Relaxed structures from a DFT study of these cases:
- a 2-atom W cluster on α-cristobalite SiO2(101) with 2.4 OSiMe3 and 2.4 OH per nm²
- a single W adatom on α-cristobalite SiO2(101) with 2.4 OSiMe3 and 2.4 OH per nm²
- a 3-atom W cluster on α-cristobalite SiO2(101) with 2.4 OSiMe3 and 2.4 OH per nm²
- a 4-atom W cluster on α-cristobalite SiO2(101) with 2.4 OSiMe3 and 2.4 OH per nm²
- a 5-atom W cluster on α-cristobalite SiO2(101) with 2.4 OSiMe3 and 2.4 OH per nm²
- a 6-atom W cluster on α-cristobalite SiO2(101) with 2.4 OSiMe3 and 2.4 OH per nm²

They can include metastable forms and reference structures, such as a clean host or a free molecule. Learned potentials proposed many of the starting structures, and made any amorphous part.

A slab (C12H48O64Si36W3), relaxed in r2SCAN+rVV10 with the first 40 atoms held:
163
Lattice="12.8567 0 0 -2.0524 12.6918 0 0 0 30.6" pbc="T T F"
H 7.08 2.814 2
H 3.353 5.987 2
H -0.375 9.16 2
H 8.755 12.333 2
H 1.73 0.184 2.474
H 10.859 3.357 2.474
H 7.132 6.53 2.474
H 3.405 9.703 2.474
O 5.86 1.102 3.332
O 2.133 4.275 3.332
O 11.262 7.448 3.332
O 7.535 10.621 3.332
Si 6.589 2.542 3.355
Si 2.862 5.715 3.355
Si -0.866 8.888 3.355
Si 8.264 12.061 3.355
Si 2.254 0.294 3.843
O 9.266 0.518 3.774
Si 11.383 3.467 3.843
O 5.539 3.691 3.774
Si 7.656 6.64 3.843
O 1.812 6.864 3.774
Si 3.929 9.813 3.843
O 10.942 10.037 3.774
O 0 2.816 3.898
O 9.129 5.989 3.898
O 5.402 9.162 3.898
O 1.675 12.335 3.898
Si 5.232 0.017 4.345
O 2.383 1.84 4.29
Si 1.505 3.19 4.345
O 11.512 5.013 4.29
Si 10.634 6.363 4.345
O 7.785 8.186 4.29
Si 6.907 9.536 4.345
O 4.058 11.358 4.29
O 7.806 2.577 4.414
O 4.078 5.75 4.414
O 0.351 8.923 4.414
O 9.48 12.096 4.414
Si 9.108 1.728 4.829
Si 5.375 4.892 4.846
Si 1.648 8.061 4.841
Si 10.771 11.237 4.843
O 10.413 2.675 4.863
O 6.681 5.845 4.864
O 2.948 9.025 4.869
O -0.772 12.18 4.867
O 1.57 3.82 5.836
O 10.709 7.007 5.827
O 5.285 0.587 5.863
O 6.893 10.143 5.862
O 8.923 1.143 6.313
O 5.178 4.272 6.32
O 1.458 7.412 6.303
O 10.491 10.652 6.32
O 9.588 5.072 7.141
O 0.62 1.827 7.214
Si 1.182 3.339 7.327
Si 10.271 6.528 7.304
Si 4.888 0.208 7.383
O 5.85 8.279 7.359
Si 6.53 9.735 7.392
O 2.169 11.426 7.401
O -0.125 10.102 7.513
O 11.175 0.65 7.644
Si 9.677 1.226 7.733
O 7.384 3.729 7.697
O 3.653 6.921 7.741
Si 5.887 4.337 7.772
Si 2.134 7.437 7.769
Si -1.626 10.654 7.752
O 3.792 1.249 7.929
O 0.015 4.283 7.929
O 9.175 7.548 7.901
O 5.498 10.776 8.095
Si 12.658 0.887 8.248
Si 8.871 4.096 8.215
Si 1.303 10.348 8.21
O 9.733 2.733 8.32
O 2.442 3.439 8.327
O 6 5.854 8.302
O 11.538 6.5 8.3
O 2.096 8.96 8.325
O 7.857 9.769 8.316
O 6.175 0.272 8.361
Si 5.124 7.223 8.362
O -1.518 12.145 8.371
O 8.815 0.311 8.725
O 1.275 6.488 8.739
O 5.024 3.44 8.792
Si -0.08 5.614 8.849
O 10.434 9.705 8.781
Si 3.678 2.553 8.885
Si 9.063 8.845 8.86
Si 5.407 12.16 8.914
O -0.203 1.523 9.736
O 8.882 4.769 9.694
H 8.341 5.555 9.825
O 1.023 10.762 9.785
H 12.374 2.436 9.858
O 5.13 7.699 9.887
H 7.391 2.433 10.059
H 0.831 11.666 10.061
H 4.442 8.303 10.33
O 3.447 2.063 10.392
O -0.274 5.179 10.382
O 8.81 8.355 10.362
H -0.091 8.105 10.469
O 5.367 12.073 10.564
H 10.149 1.607 10.775
H 11.058 7.993 10.852
H 3.343 5.096 11.015
H 6.237 9.517 10.996
H 6.055 1.995 11.11
C 7.133 2.156 11.082
H 8.318 12.584 11.086
H 6.587 6.429 11.336
C -0.803 7.832 11.259
W 2.224 9.553 11.326
H 4.936 4.465 11.433
C 9.881 0.797 11.454
Si 8.034 0.624 11.596
H 7.379 3.008 11.721
H 0.819 3.258 11.654
W 4.225 10.468 11.743
C 3.891 4.502 11.753
Si -0.459 6.078 11.786
Si 3.238 2.764 11.896
Si 8.117 8.283 11.864
C 6.809 9.611 11.932
H 7.26 10.602 12.003
H 10.143 5.118 12.057
H 8.084 5.806 12.088
C 7.347 6.611 12.1
H -0.649 8.531 12.087
H 1.103 1.593 12.168
C 1.429 2.627 12.303
H 1.908 6.612 12.271
H 10.308 1.029 12.433
H 3.853 5.046 12.699
C 11.027 5.207 12.692
C 1.083 6.133 12.81
H 6.155 9.432 12.804
H 4.186 0.717 12.916
H 11.36 4.192 12.933
H 9.914 9.593 12.947
H 6.84 6.575 13.068
C 4.203 1.79 13.155
H 5.247 2.098 13.224
H 1.418 5.161 13.168
C 9.383 8.664 13.167
C 7.621 0.109 13.335
H 1.231 2.91 13.339
H 10.124 7.875 13.281
W 2.475 10.561 13.335
H 4.526 12.462 13.449
H 10.748 5.692 13.629
H 0.882 6.767 13.68
H 6.231 12.023 13.719
H 7.746 0.985 13.981
H 3.755 1.915 14.145
H 8.879 8.788 14.13

A slab (C12H48O64Si36W3), relaxed in r2SCAN+rVV10 with the first 40 atoms held:
163
Lattice="12.8567 0 0 -2.0524 12.6918 0 0 0 30.6" pbc="T T F"
H 7.08 2.814 2
H 3.353 5.987 2
H -0.375 9.16 2
H 8.755 12.333 2
H 1.73 0.184 2.474
H 10.859 3.357 2.474
H 7.132 6.53 2.474
H 3.405 9.703 2.474
O 5.86 1.102 3.332
O 2.133 4.275 3.332
O 11.262 7.448 3.332
O 7.535 10.621 3.332
Si 6.589 2.542 3.355
Si 2.862 5.715 3.355
Si -0.866 8.888 3.355
Si 8.264 12.061 3.355
Si 2.254 0.294 3.843
O 9.266 0.518 3.774
Si 11.383 3.467 3.843
O 5.539 3.691 3.774
Si 7.656 6.64 3.843
O 1.812 6.864 3.774
Si 3.929 9.813 3.843
O 10.942 10.037 3.774
O 0 2.816 3.898
O 9.129 5.989 3.898
O 5.402 9.162 3.898
O 1.675 12.335 3.898
Si 5.232 0.017 4.345
O 2.383 1.84 4.29
Si 1.505 3.19 4.345
O 11.512 5.013 4.29
Si 10.634 6.363 4.345
O 7.785 8.186 4.29
Si 6.907 9.536 4.345
O 4.058 11.358 4.29
O 7.806 2.577 4.414
O 4.078 5.75 4.414
O 0.351 8.923 4.414
O 9.48 12.096 4.414
Si 9.107 1.727 4.827
Si 5.375 4.89 4.846
Si 1.649 8.065 4.834
O 10.411 2.677 4.866
O 6.679 5.846 4.866
O 2.953 9.02 4.866
Si 10.777 11.234 4.853
O -0.776 12.191 4.865
O 1.522 3.838 5.836
O 10.705 7.012 5.822
O 5.271 0.583 5.864
O 6.913 10.155 5.852
O 8.907 1.143 6.31
O 5.195 4.259 6.322
O 1.453 7.404 6.285
O 10.564 10.64 6.337
O 9.542 5.141 7.196
O 0.547 1.933 7.297
Si 10.24 6.595 7.306
O 5.788 8.339 7.349
Si 4.83 0.26 7.39
Si 1.142 3.431 7.353
Si 6.491 9.784 7.369
O 2.082 11.511 7.467
O 11.149 0.63 7.633
Si 9.669 1.247 7.723
O 7.386 3.713 7.739
O 3.653 6.874 7.699
Si 2.169 7.513 7.723
O -0.107 10.07 7.699
Si 5.901 4.354 7.773
O 9.149 7.651 7.844
Si -1.591 10.683 7.8
O 3.795 1.394 7.873
O 0.018 4.413 7.994
O 5.451 10.866 7.984
Si 8.874 4.105 8.24
O 6.052 5.894 8.234
O 2.259 9.04 8.205
Si 12.616 0.907 8.27
O 9.774 2.763 8.28
O 2.426 3.556 8.319
O 11.496 6.598 8.316
Si 5.117 7.216 8.304
O -1.506 12.203 8.346
O 6.127 0.348 8.37
O 7.771 9.819 8.352
Si 1.346 10.383 8.378
O 8.772 0.393 8.747
O 1.263 6.659 8.746
O 5.005 3.547 8.844
Si 9.014 8.914 8.845
O 10.354 9.809 8.814
Si 5.37 12.219 8.846
Si 3.654 2.655 8.865
Si -0.081 5.776 8.864
O 12.515 1.504 9.776
O 8.891 4.705 9.75
H 12.19 2.405 9.874
H 8.386 5.508 9.911
O 5.089 7.624 9.861
O 1.158 10.754 9.91
H 4.55 8.398 10.171
H -0.481 8.551 10.2
O 8.743 8.349 10.326
O 3.372 2.166 10.365
O -0.238 5.481 10.448
H 3.768 9.646 10.363
H 7.334 2.458 10.491
O 5.33 11.979 10.478
H 9.972 1.475 10.94
H 10.856 8.031 10.886
H 6.236 9.594 10.906
H 2.171 7.361 11.111
C -0.948 8.169 11.114
H 6.63 6.273 11.227
H 5.897 1.784 11.25
H 8.23 12.475 11.292
C 6.964 1.961 11.391
W 1.964 9.84 11.508
C 9.724 0.661 11.622
H 0.845 3.662 11.555
Si 7.886 0.384 11.683
H 3.789 4.917 11.652
Si -0.135 6.608 11.676
Si 8.031 8.232 11.809
W 4.188 10.566 11.818
Si 3.047 2.583 11.922
H -0.861 8.955 11.872
C 6.714 9.551 11.891
H 0.668 1.958 11.99
C 7.33 6.526 12.026
C 1.631 7.137 12.041
H 8.116 5.767 12.08
H 7.185 10.506 12.123
H 7.104 2.657 12.222
C 1.238 2.867 12.192
H 5.111 3.927 12.247
C 4.038 4.103 12.341
H 3.012 0.232 12.518
H 10.092 0.935 12.616
H 2.268 6.448 12.597
H 1.556 8.033 12.719
H 5.979 9.292 12.678
H 4.624 0.951 12.926
C 3.538 1.103 12.968
H 10.892 5.568 12.956
H 6.77 6.48 12.964
H 9.755 9.566 12.986
H 1.07 3.153 13.235
C -0.929 5.841 13.169
C 9.254 8.61 13.157
W 2.289 11.176 13.223
H 10.022 7.845 13.263
C 5.393 12.252 13.315
H 3.838 4.453 13.357
H -0.404 4.934 13.47
H 4.605 11.384 13.55
H 6.294 11.882 13.814
H 7.027 0.348 13.95
H 3.223 1.225 14.008
H -0.921 6.532 14.015
H 8.72 8.678 14.109

A slab (C12H48O64Si36W3, net moment 2 μB), relaxed in r2SCAN+rVV10 with the first 40 atoms held:
163
Lattice="12.8567 0 0 -2.0524 12.6918 0 0 0 30.6" pbc="T T F"
H 7.08 2.814 2
H 3.353 5.987 2
H -0.375 9.16 2
H 8.755 12.333 2
H 1.73 0.184 2.474
H 10.859 3.357 2.474
H 7.132 6.53 2.474
H 3.405 9.703 2.474
O 5.86 1.102 3.332
O 2.133 4.275 3.332
O 11.262 7.448 3.332
O 7.535 10.621 3.332
Si 6.589 2.542 3.355
Si 2.862 5.715 3.355
Si -0.866 8.888 3.355
Si 8.264 12.061 3.355
Si 2.254 0.294 3.843
O 9.266 0.518 3.774
Si 11.383 3.467 3.843
O 5.539 3.691 3.774
Si 7.656 6.64 3.843
O 1.812 6.864 3.774
Si 3.929 9.813 3.843
O 10.942 10.037 3.774
O 0 2.816 3.898
O 9.129 5.989 3.898
O 5.402 9.162 3.898
O 1.675 12.335 3.898
Si 5.232 0.017 4.345
O 2.383 1.84 4.29
Si 1.505 3.19 4.345
O 11.512 5.013 4.29
Si 10.634 6.363 4.345
O 7.785 8.186 4.29
Si 6.907 9.536 4.345
O 4.058 11.358 4.29
O 7.806 2.577 4.414
O 4.078 5.75 4.414
O 0.351 8.923 4.414
O 9.48 12.096 4.414
Si 9.115 1.717 4.817
Si 1.644 8.071 4.838
Si 10.775 11.227 4.844
O 10.398 2.686 4.856
Si 5.381 4.892 4.86
O 6.679 5.853 4.863
O 2.958 9.012 4.866
O -0.776 12.18 4.855
O 1.55 3.87 5.801
O 10.639 7.021 5.818
O 6.895 10.172 5.85
O 5.246 0.643 5.853
O 9.025 0.984 6.254
O 1.374 7.522 6.328
O 10.561 10.529 6.283
O 5.276 4.314 6.373
O 0.09 2.263 7.247
Si 0.913 3.646 7.265
Si 10.067 6.927 7.314
Si 4.671 0.434 7.359
O 9.147 5.599 7.431
Si 6.375 10.035 7.377
O 1.861 11.706 7.378
O 5.575 8.634 7.475
O -0.086 4.88 7.581
Si 9.521 1.444 7.705
O 9.62 3.049 7.68
O 9.136 8.179 7.685
Si -1.687 10.903 7.737
O 3.647 1.624 7.764
O 3.478 7.054 7.784
Si 2.013 7.723 7.795
O 5.408 11.254 7.829
O -1.561 12.495 7.775
Si 5.738 4.551 7.911
O -0.241 10.212 7.927
O 10.935 0.793 8.222
O 7.225 3.973 8.237
O 2.176 9.263 8.24
O 2.118 3.686 8.339
Si 8.803 4.288 8.276
O 5.841 6.125 8.263
Si -0.182 1.153 8.432
O 11.299 6.903 8.353
Si 4.929 7.452 8.362
O 7.593 10.101 8.442
Si 1.26 10.599 8.4
O 5.862 0.485 8.463
Si -0.257 6.016 8.704
O 8.442 0.891 8.765
Si 3.388 2.818 8.831
O 1.048 6.954 8.841
O 4.698 3.784 8.878
Si 8.926 9.281 8.853
O 10.181 10.303 8.882
Si 5.2 12.469 8.887
O 9.395 4.443 9.824
O 4.862 7.849 9.934
O 1.346 11.076 9.93
O -0.508 5.322 10.151
H 4.449 8.684 10.171
O 3.042 2.264 10.307
H 7.185 6.096 10.346
O 8.767 8.588 10.292
W 10.845 0.955 10.381
H 0.601 11.566 10.351
O 5.252 12.021 10.433
H 8.854 4.917 10.473
W 11.281 3.385 10.698
W 0.222 1.183 10.764
H 7.689 2.33 10.89
H -0.06 8.229 10.95
H 0.121 2.976 11.133
H 11.049 8.001 11.104
H 6.201 9.803 11.099
H -1.352 11.405 11.094
O -0.812 12.204 11.127
H 5.022 0.264 11.417
C 7.345 6.334 11.401
H 10.106 2.355 11.496
H 5.367 3.813 11.515
C -0.845 7.781 11.568
Si 7.936 8.097 11.641
Si 7.96 0.026 11.833
C 7.497 1.836 11.845
Si -0.504 5.956 11.758
Si 3.515 2.201 11.902
H 1.671 4.838 11.899
H 8.022 5.613 11.874
H 6.376 6.195 11.884
H 8.092 11.523 11.893
C 7.762 12.569 11.932
H 1.864 6.586 11.994
C 6.515 9.24 11.978
H 6.446 1.964 12.09
C 4.314 0.558 12.19
C 4.555 3.712 12.235
H 3.938 4.611 12.164
H 1.477 12.491 12.218
C 1.254 5.746 12.336
C 11.107 4.787 12.433
H 5.654 8.69 12.361
H -0.816 8.278 12.541
H 8.086 2.357 12.605
H 10.109 5.225 12.553
H 6.816 9.958 12.738
H 10.048 0.237 12.943
H 1.463 1.296 13.049
H 1.395 3.075 13.037
H 4.272 11.241 13.031
C 2.06 2.216 13.084
H 9.835 7.417 13.14
C 9.048 8.171 13.131
H 4.819 0.541 13.156
H 4.991 3.685 13.237
H 9.513 9.155 13.227
C 5.094 11.899 13.316
H 11.376 4.327 13.386
H 1.345 5.677 13.422
H 5.809 11.32 13.9
H 8.429 8.015 14.02
H 4.691 12.669 13.978
H 2.512 2.209 14.084

A slab (C12H48O64Si36W3), relaxed in PBEsol with the first 40 atoms held:
163
Lattice="12.8567 0 0 -2.0524 12.6918 0 0 0 30.6" pbc="T T F"
H 7.08 2.814 2
H 3.353 5.987 2
H -0.375 9.16 2
H 8.755 12.333 2
H 1.73 0.184 2.474
H 10.859 3.357 2.474
H 7.132 6.53 2.474
H 3.405 9.703 2.474
O 5.86 1.102 3.332
O 2.133 4.275 3.332
O 11.262 7.448 3.332
O 7.535 10.621 3.332
Si 6.589 2.542 3.355
Si 2.862 5.715 3.355
Si -0.866 8.888 3.355
Si 8.264 12.061 3.355
Si 2.254 0.294 3.843
O 9.266 0.518 3.774
Si 11.383 3.467 3.843
O 5.539 3.691 3.774
Si 7.656 6.64 3.843
O 1.812 6.864 3.774
Si 3.929 9.813 3.843
O 10.942 10.037 3.774
O 0 2.816 3.898
O 9.129 5.989 3.898
O 5.402 9.162 3.898
O 1.675 12.335 3.898
Si 5.232 0.017 4.345
O 2.383 1.84 4.29
Si 1.505 3.19 4.345
O 11.512 5.013 4.29
Si 10.634 6.363 4.345
O 7.785 8.186 4.29
Si 6.907 9.536 4.345
O 4.058 11.358 4.29
O 7.806 2.577 4.414
O 4.078 5.75 4.414
O 0.351 8.923 4.414
O 9.48 12.096 4.414
Si 1.648 8.069 4.841
Si 9.109 1.72 4.851
O 10.412 2.681 4.881
Si 5.379 4.891 4.862
O 6.686 5.851 4.883
O 2.964 9.015 4.883
Si 10.775 11.222 4.863
O -0.774 12.183 4.877
O 5.291 0.648 5.842
O 1.545 3.828 5.85
O 10.691 6.993 5.843
O 6.928 10.174 5.848
O 8.925 1.118 6.339
O 1.384 7.489 6.326
O 10.584 10.516 6.325
O 5.197 4.319 6.371
O 2.021 11.574 7.324
Si 4.788 0.33 7.352
O 0.256 2.166 7.384
Si 1.065 3.553 7.38
O 9.47 5.321 7.436
Si 10.238 6.739 7.374
O 5.831 8.399 7.415
Si 6.48 9.879 7.375
O 3.62 6.947 7.58
Si 2.159 7.636 7.736
O 11.075 0.592 7.84
Si 9.618 1.279 7.801
O 3.724 1.457 7.812
O 9.216 7.92 7.826
O -0.092 10.054 7.816
Si -1.531 10.789 7.75
O 7.343 3.829 7.877
Si 5.841 4.426 7.86
O 0.054 4.717 7.889
O 5.399 10.961 7.912
O -1.38 12.376 7.889
O 9.75 2.832 8.239
O 2.365 9.17 8.222
Si 12.595 0.947 8.317
Si 5.029 7.306 8.304
O 6.033 0.395 8.395
O 2.319 3.567 8.413
Si 8.849 4.165 8.392
O 5.929 5.964 8.392
O 11.495 6.83 8.396
O 7.753 10.007 8.382
Si 1.4 10.484 8.357
O 8.657 0.498 8.842
Si 3.581 2.661 8.885
O 4.92 3.583 8.892
Si -0.072 5.97 8.897
O 1.272 6.884 8.859
Si 8.984 9.103 8.897
O 10.355 10.076 8.935
Si 5.282 12.258 8.887
O 4.764 7.82 9.828
O -0.145 1.269 9.882
H 4.326 8.684 9.912
O 1.377 10.981 9.89
O 8.92 4.567 9.966
H 0.442 11.305 10.22
H 8.429 5.339 10.291
O 3.378 2.077 10.377
O 8.784 8.547 10.388
O 5.144 11.821 10.446
O -0.254 5.581 10.461
H -0.07 8.722 10.634
H 6.482 2.07 11.01
H 8.256 2.205 10.951
H 11.119 8.047 10.986
W 11.049 10.575 10.981
W 0.558 0.127 11.319
H 2.406 6.943 11.311
C -0.721 8.225 11.382
H 6.163 9.938 11.366
C 7.413 1.814 11.541
H 0.489 2.917 11.465
H 7.906 12.096 11.481
H 1.603 4.285 11.59
H 7.335 6.172 11.74
H 5.7 8.269 11.745
Si 0 6.535 11.804
Si 5.514 12.678 11.83
Si 2.871 2.246 11.941
C 1.357 3.304 12.021
Si 8.15 8.508 11.963
C 6.38 9.085 12.025
H 9.088 6.173 12.136
H 0.184 12.257 12.072
C 1.801 6.792 12.22
C 8.124 6.668 12.334
H -0.752 8.818 12.319
C 7.284 12.306 12.405
H 7.415 2.352 12.504
H 4.5 4.008 12.543
W 9.713 11.647 12.6
C 2.566 0.527 12.673
H 12.172 0.768 12.721
H 3.584 0.115 12.817
H 2.234 5.961 12.795
H 1.89 7.705 12.833
H -1.493 10.836 12.817
H 3.311 12.117 12.753
H 9.716 0.513 12.925
H 5.126 2.403 12.995
C 4.221 3.027 12.961
H 1.064 3.443 13.075
H 10.83 5.855 13.075
H 6.154 9.38 13.064
C 9.166 9.528 13.109
H 7.228 11.428 13.071
C 4.342 12.056 13.136
C -0.939 5.803 13.231
H -0.672 4.745 13.369
H 7.874 6.49 13.392
H 4.539 10.999 13.373
H 10.016 8.946 13.509
H 2.106 0.593 13.668
H 3.874 3.185 13.995
H 8.492 9.699 13.983
H 4.408 12.643 14.066
H -0.702 6.343 14.162

A slab (C12H48O64Si36W3), relaxed in rev-vdW-DF2 with the first 40 atoms held:
163
Lattice="12.8567 0 0 -2.0524 12.6918 0 0 0 30.6" pbc="T T F"
H 7.08 2.814 2
H 3.353 5.987 2
H -0.375 9.16 2
H 8.755 12.333 2
H 1.73 0.184 2.474
H 10.859 3.357 2.474
H 7.132 6.53 2.474
H 3.405 9.703 2.474
O 5.86 1.102 3.332
O 2.133 4.275 3.332
O 11.262 7.448 3.332
O 7.535 10.621 3.332
Si 6.589 2.542 3.355
Si 2.862 5.715 3.355
Si -0.866 8.888 3.355
Si 8.264 12.061 3.355
Si 2.254 0.294 3.843
O 9.266 0.518 3.774
Si 11.383 3.467 3.843
O 5.539 3.691 3.774
Si 7.656 6.64 3.843
O 1.812 6.864 3.774
Si 3.929 9.813 3.843
O 10.942 10.037 3.774
O 0 2.816 3.898
O 9.129 5.989 3.898
O 5.402 9.162 3.898
O 1.675 12.335 3.898
Si 5.232 0.017 4.345
O 2.383 1.84 4.29
Si 1.505 3.19 4.345
O 11.512 5.013 4.29
Si 10.634 6.363 4.345
O 7.785 8.186 4.29
Si 6.907 9.536 4.345
O 4.058 11.358 4.29
O 7.806 2.577 4.414
O 4.078 5.75 4.414
O 0.351 8.923 4.414
O 9.48 12.096 4.414
Si 1.648 8.063 4.849
Si 9.106 1.716 4.857
O 10.415 2.677 4.892
Si 5.377 4.889 4.867
O 6.688 5.849 4.893
O 2.963 9.016 4.891
Si 10.779 11.221 4.873
O -0.773 12.19 4.89
O 5.238 0.66 5.845
O 1.548 3.881 5.827
O 10.676 7.012 5.84
O 6.941 10.173 5.851
O 8.905 1.091 6.339
O 1.403 7.43 6.319
O 10.613 10.531 6.348
O 5.181 4.298 6.369
O 0.287 2.11 7.217
Si 1.029 3.549 7.331
O 2.012 11.541 7.339
Si 4.747 0.318 7.36
O 9.44 5.275 7.357
Si 10.189 6.716 7.357
O 5.787 8.37 7.36
Si 6.445 9.856 7.364
O 3.618 6.863 7.678
O 11.056 0.561 7.847
Si 9.58 1.241 7.81
Si 2.15 7.562 7.752
O 9.143 7.871 7.833
Si -1.548 10.753 7.812
O 3.652 1.408 7.872
O 7.326 3.755 7.871
Si 5.831 4.388 7.859
O -0.04 4.649 7.867
O -0.093 10.05 7.939
O 5.353 10.948 7.864
O -1.397 12.353 8.009
Si 12.581 0.971 8.219
O 9.755 2.798 8.232
O 2.368 9.104 8.192
Si 8.84 4.132 8.349
Si 5.057 7.276 8.319
O 6.018 0.419 8.368
O 2.266 3.566 8.384
O 5.97 5.93 8.388
O 11.441 6.794 8.39
O 7.689 9.964 8.415
Si 1.443 10.439 8.402
O 1.224 6.805 8.845
O 8.629 0.456 8.855
Si 3.517 2.661 8.897
O 4.877 3.561 8.88
Si -0.137 5.91 8.885
Si 8.945 9.068 8.91
O 10.309 10.029 8.941
Si 5.233 12.227 8.873
O -0.106 1.567 9.75
O 8.922 4.59 9.912
O 4.914 7.822 9.854
O 1.607 10.9 9.938
H 4.454 8.671 9.979
H 8.324 5.295 10.209
O 3.237 2.16 10.423
O -0.33 5.501 10.442
O 8.728 8.49 10.402
O 5.039 11.742 10.403
H 12.087 1.246 10.475
H -0.27 8.579 10.549
H 0.77 11.152 10.483
H 7.515 2.137 10.825
H 5.765 1.816 10.914
H 10.91 8.045 10.976
W 11.095 10.733 11.14
H 3.863 5.18 11.202
H 6.786 6.142 11.178
H 6.295 9.977 11.239
W 1.051 0.119 11.296
C -0.915 8.151 11.336
C 6.716 1.706 11.451
H 0.829 3.8 11.46
H 2.141 7.082 11.494
H 5.239 4.168 11.688
Si -0.234 6.463 11.811
H 7.521 12.253 11.762
Si 5.067 12.614 11.84
Si 3.124 2.901 11.94
C 4.201 4.431 11.934
Si 7.965 8.229 11.883
C 7.456 6.434 12.003
H 8.302 5.735 12.085
C 6.446 9.289 12.08
H 5.553 8.653 12.159
H -0.858 8.801 12.24
C 1.331 3.28 12.285
H 6.673 2.304 12.375
C 1.523 6.793 12.358
W 9.892 12.313 12.434
H 0.746 2.361 12.506
H 2.862 11.703 12.496
C 6.827 12.631 12.547
H 9.175 0.971 12.793
H 10.527 5.56 12.766
H 4.198 4.91 12.927
H 2.006 5.949 12.86
H 6.864 6.316 12.926
H 6.523 9.884 13
C 3.863 11.729 12.957
H 3.143 0.705 13.128
C 11.568 5.641 13.112
H 1.515 7.647 13.056
H 4.191 10.689 13.097
H 1.268 3.895 13.197
H 9.617 9.63 13.152
H 4.729 1.496 13.279
C 3.651 1.682 13.253
H 11.923 4.622 13.32
C 9.162 8.618 13.265
H 9.977 7.89 13.363
H 6.938 12.008 13.447
H 3.782 12.197 13.95
H 11.578 6.207 14.057
H 3.343 2.076 14.236
H 8.602 8.623 14.216

A slab (C12H48O64Si36W3), relaxed in PBEsol with the first 40 atoms held:
163
Lattice="12.8567 0 0 -2.0524 12.6918 0 0 0 30.6" pbc="T T F"
H 7.08 2.814 2
H 3.353 5.987 2
H -0.375 9.16 2
H 8.755 12.333 2
H 1.73 0.184 2.474
H 10.859 3.357 2.474
H 7.132 6.53 2.474
H 3.405 9.703 2.474
O 5.86 1.102 3.332
O 2.133 4.275 3.332
O 11.262 7.448 3.332
O 7.535 10.621 3.332
Si 6.589 2.542 3.355
Si 2.862 5.715 3.355
Si -0.866 8.888 3.355
Si 8.264 12.061 3.355
Si 2.254 0.294 3.843
O 9.266 0.518 3.774
Si 11.383 3.467 3.843
O 5.539 3.691 3.774
Si 7.656 6.64 3.843
O 1.812 6.864 3.774
Si 3.929 9.813 3.843
O 10.942 10.037 3.774
O 0 2.816 3.898
O 9.129 5.989 3.898
O 5.402 9.162 3.898
O 1.675 12.335 3.898
Si 5.232 0.017 4.345
O 2.383 1.84 4.29
Si 1.505 3.19 4.345
O 11.512 5.013 4.29
Si 10.634 6.363 4.345
O 7.785 8.186 4.29
Si 6.907 9.536 4.345
O 4.058 11.358 4.29
O 7.806 2.577 4.414
O 4.078 5.75 4.414
O 0.351 8.923 4.414
O 9.48 12.096 4.414
Si 9.107 1.724 4.842
Si 1.654 8.065 4.844
O 10.417 2.674 4.883
Si 5.377 4.888 4.856
O 6.685 5.846 4.883
O 2.958 9.024 4.883
Si 10.78 11.234 4.864
O -0.769 12.193 4.881
O 10.696 7 5.843
O 5.28 0.596 5.867
O 1.518 3.822 5.856
O 6.918 10.157 5.86
O 8.88 1.14 6.332
O 5.179 4.254 6.335
O 1.472 7.399 6.304
O 10.574 10.643 6.359
O 9.612 5.078 7.222
O 0.591 1.884 7.328
Si 10.28 6.551 7.344
O 5.864 8.284 7.347
Si 4.88 0.236 7.402
Si 1.176 3.392 7.385
Si 6.533 9.75 7.387
O 2.157 11.467 7.448
O 11.157 0.614 7.577
Si 9.667 1.208 7.743
O 7.41 3.678 7.686
O 3.705 6.872 7.715
Si 2.21 7.491 7.741
O -0.075 10.099 7.719
Si 5.922 4.321 7.777
Si -1.579 10.677 7.829
O 3.817 1.327 7.939
O 9.173 7.567 7.951
O 5.471 10.794 8.048
O 0.049 4.35 8.074
Si 12.594 0.892 8.29
O 9.774 2.714 8.348
O 2.478 3.523 8.337
Si 8.88 4.066 8.258
O 6.093 5.851 8.277
O 11.563 6.57 8.333
Si 5.175 7.195 8.339
O 2.272 9.015 8.259
O 7.836 9.798 8.35
O 6.19 0.327 8.369
Si 1.389 10.384 8.388
O -1.535 12.182 8.434
O 8.828 0.31 8.791
O 1.334 6.604 8.771
O 10.414 9.745 8.838
Si 3.693 2.613 8.912
O 5.058 3.492 8.868
Si -0.026 5.741 8.917
Si 9.05 8.878 8.903
Si 5.399 12.164 8.902
O 12.408 1.517 9.785
H 12.088 2.435 9.819
O 8.836 4.68 9.768
H 8.258 5.452 9.897
O 5.179 7.612 9.897
O 1.224 10.806 9.927
H 4.623 8.396 10.227
H -0.517 8.534 10.221
O 3.416 2.154 10.429
O 8.765 8.408 10.42
H 3.751 9.493 10.443
O -0.171 5.487 10.518
O 5.296 11.937 10.539
H 7.603 2.472 10.578
H 10.13 0.939 10.978
H 2.176 7.506 11.026
H 10.855 8.084 11.054
H 6.38 9.713 11.057
H 6.035 1.901 11.19
C -0.919 8.19 11.191
H 6.633 6.305 11.336
C 7.106 1.987 11.432
W 2.029 9.828 11.44
Si -0.053 6.649 11.728
Si 7.858 0.336 11.839
H 0.672 1.638 11.839
H 0.831 3.409 11.827
C 9.717 0.43 11.861
Si 8.084 8.22 11.92
H -0.73 9.001 11.923
W 4.293 10.513 11.863
H 8.147 12.135 11.93
Si 3.043 2.33 12.025
H 8.205 5.731 12.022
C 1.698 7.296 12.007
C 7.414 6.496 12.091
C 6.713 9.493 12.091
H 3.639 4.724 12.153
C 1.216 2.483 12.287
H 7.217 2.663 12.296
H 1.168 12.582 12.377
H 5.035 3.716 12.59
H 2.42 6.678 12.56
H 7.094 10.395 12.591
C 3.944 3.817 12.7
H 1.542 8.22 12.685
H 5.886 9.037 12.69
H 4.789 0.839 12.827
H 10.016 1.004 12.755
C 3.688 0.789 12.914
H 11.088 5.546 13.135
H 6.941 6.388 13.082
H 9.815 9.56 13.107
W 2.466 11.164 13.196
C -0.719 5.85 13.27
H 10.113 7.821 13.336
C 9.326 8.585 13.258
C 5.055 12.135 13.259
H 0.992 2.517 13.367
H -0.14 4.949 13.527
H 3.696 9.777 13.485
H 3.715 3.97 13.767
H 6.484 0.133 13.861
H 3.375 0.838 13.973
H 5.801 11.716 13.959
H -0.664 6.546 14.123
H 8.794 8.62 14.224
